Within GLLB-SC, CaSn2Te3 (P-3m1) (+2% biaxial strain in the (0001) plane, other dimensions held) is found to have a hole effective mass (harmonic mean over directions) of 0.197 m_e.